## wurtzite AlN with Zn on 8.33% of the cation sites and V on 4.17% of the cation sites, stress-free, one quasi-random Al42Zn4V2N48 cell, single domain
HSE06 results
remark: the same calculation in r2SCAN+rVV10 missed its lab check
piezoelectric strain constant d33: 5.3 pm/V
piezoelectric strain constant d31: -2.2 pm/V
piezoelectric strain constant d15: -2.5 pm/V
piezoelectric strain coefficient d33,f of a laterally clamped film, along c: 3.93 pm/V

## GaN (wurtzite), Sr content 8.33% and Ge content 8.33% of cation sites, stress-free, one quasi-random Ga40Sr4Ge4N48 cell, single domain
PBEsol results
remark: the same calculation in r2SCAN+rVV10 missed its lab check
piezoelectric strain constant d33: 3.9 pm/V
piezoelectric strain constant d31: -1.6 pm/V
piezoelectric strain constant d15: -4.4 pm/V
piezoelectric strain coefficient d33,f of a laterally clamped film, along c: 2.95 pm/V